First-principles data

graphite (C) in P63/mmc, neutral C vacancy (site 1 of 2), 48-atom cell by r²SCAN+rVV10 (remark: doubtful: the moment doesn't fit the electron count, so bands are partly filled on this k-mesh) → theoretical HOMO-LUMO energy gap ΔEHL 0.000 eV
Cd3Se2Te2Zn in P3m1, no. 156, Al_Zn, 1 out of 4 by GGA-PBE → theoretical HOMO-LUMO energy gap ΔEHL 0.000 eV
Hf3S6Se2Sn, sheet by GGA-PBEsol → theoretical HOMO-LUMO energy gap ΔEHL 0.024 eV
As4CdGa4Se in Cm, no. 8, Ga_As^{0} (site 3 of 4), 30 atoms/cell by GGA-PBE → theoretical HOMO-LUMO energy gap ΔEHL 0.000 eV
ordered Hf0.75Zr0.25Se2 in P2/m, no. 10, As_Se (site 2 of 4), 1 out of 16 by DFT-LDA → theoretical HOMO-LUMO energy gap ΔEHL 0.000 eV
Al6C3N2 in R-3m, neutral N vacancy, 33-atom cell by PBEsol+D3(BJ) → theoretical HOMO-LUMO energy gap ΔEHL 0.000 eV
ordered W0.5Mo0.5Si2 in P2, no. 3 by GGA-PBE → theoretical HOMO-LUMO energy gap ΔEHL 0.000 eV
WMoO6 in P4mm by GGA-PBEsol → theoretical HOMO-LUMO energy gap ΔEHL 0.176 eV
Ni3Sb4Zr3 in I-43d, no. 220, Ni_Zr^{0}, 40 atoms/cell by rSCAN (remark: doubtful: the moment doesn't fit the electron count, so bands are partly filled on this k-mesh) → theoretical HOMO-LUMO energy gap ΔEHL 0.000 eV
Al2BiSb in P-4m2, no. 115, Se_Bi, 25% Se doping by r²SCAN+D3(BJ) → theoretical HOMO-LUMO energy gap ΔEHL 0.000 eV
nickel phosphorus trisulfide (NiPS3) in C2/m, no. 12, S_P^{0}, 30 atoms/cell by PBE+D3(BJ) → theoretical HOMO-LUMO energy gap ΔEHL 0.000 eV
Cd2MgSTe2 in I-4m2, no. 119, Te_Cd^{0}, 30 atoms/cell by B3LYP → theoretical HOMO-LUMO energy gap ΔEHL 1.235 eV, net spin magnetic moment per cell 2 Bohr magnetons, largest single-site spin moment (m_max) 0.635 Bohr magnetons
SiGe in R-3m, P substituting for Ge, under -1% of biaxial strain in the (0001) plane ({111} on the underlying cubic axes), 1 in 14 by GFN1-xTB (tight binding) → theoretical HOMO-LUMO energy gap ΔEHL 0.000 eV
nevskite (BiSe) in P-3m1 by HSEsol → theoretical HOMO-LUMO energy gap ΔEHL 0.186 eV
I2O6Zn in P3, no. 143, V_I^{0} (site 2 of 2), 27 atoms/cell by HSEsol → theoretical HOMO-LUMO energy gap ΔEHL 0.000 eV, net spin magnetic moment per cell 1 Bohr magnetons, largest single-site spin moment (m_max) 0.114 Bohr magnetons
CdHg2Te5Zn2 in Imm2, no. 44 by DFT-LDA → theoretical HOMO-LUMO energy gap ΔEHL 0.164 eV